{"compound": "ZrVIr intermetallic", "space_group": "Imma", "method": "PBEsol+DMFT", "largest lasting moment of a d shell in the paramagnet [μB]": 0.213, "largest instantaneous moment of a d shell [μB]": 1.867, "mass enhancement of the quasiparticles": 1.154}